| Crystal | Space group | System | Theory | Remark | Result |
|---|---|---|---|---|---|
| monoclinic Sc5ZrN6 | C2/m, No. 12 | (010)-oriented surface, d_slab = 14.3 Å | HSE06 hybrid DFT | doubtful: it includes the strain energy of another functional's geometry | specific surface energy 2.9 J/m^2 |
| BaCo3NiO8 | R-3m | - | PBEsol+DMFT | - | maximum PM-phase persistent d-shell moment 0.417 Bohr magnetons; largest unscreened (instantaneous) d-shell local moment 1.313 Bohr magnetons |
| orthorhombic CaLa2AgAu5 | Amm2, No. 38 | - | DFT (PBEsol) | - | bulk modulus 72 GPa |
| tetragonal Mn8Co | I4/mmm, No. 139 | - | MACE-MPA-0 (machine-learned potential) | not the ground state | Voigt–Reuss–Hill shear modulus 65.57 GPa; Hill Young's modulus EH 167.8 GPa; single-crystal elastic constant C11 241.9 GPa; single-crystal elastic constant C12 16.71 GPa; single-crystal elastic constant C13 110.7 GPa; single-crystal elastic constant C33 189.3 GPa |
| RaPdO3 | P63mc | Ag substituting for Pd, 1 in 6 | HSE06 hybrid DFT | doubtful: the cell's symmetry or starting geometry may have kept it from a lower structure | calculated largest Eg near the Fermi energy 1.215 eV; calculated energy of the lowest unoccupied state relative to the highest occupied state 0.994 eV |
| Cd6SeTe5 | P3m1 | neutral Cd vacancy (site 2 of 6), 36-atom cell | MS1 | doubtful: the moment doesn't fit the electron count, so bands are partly filled on this k-mesh | net magnetic moment of the simulation cell (spin only) 0.993 Bohr magnetons; largest atomic spin magnetic moment 0.158 Bohr magnetons |
| orthorhombic CoNi3 | Imm2, No. 44 | (100)-oriented surface, d_slab = 3.7 Å | HSE06 hybrid DFT | doubtful: the run may have ended in a false, metastable or unconverged electronic or spin state | magnetic moment 1.2 μB/atom |
| cubic AgInBi | F-43m, No. 216 | (110)-oriented surface, d_slab = 4.8 Å | PBEsol+D3(BJ) | doubtful | E_vac − EF 4.2 eV |
| NbRh | P4/mmm | (101) surface, 6.8 Å film | r2SCAN meta-GGA | - | specific surface energy 2.4 J/m^2 |
| orthorhombic Mg3Hf2TiPd6 | Cmmm, No. 65 | - | r2SCAN-L | - | calculated band gap 0.0 eV |
| hexagonal Zr3Au3Cu2 | P-62m, No. 189 | Hf-on-Zr substitution (HfZr), on 1 of 9 sublattice sites | r2SCAN meta-GGA | - | ΔE_sub 0.1 eV |
| Y3ScAg2 | P4/mmm | - | PET-MAD-S 1.6 (machine-learned potential) | - | Voigt–Reuss–Hill shear modulus 26.05 GPa; Hill Young's modulus EH 67.43 GPa; single-crystal elastic constant C11 84.45 GPa; single-crystal elastic constant C12 36.79 GPa; single-crystal elastic constant C13 43.04 GPa; single-crystal elastic constant C33 76.72 GPa |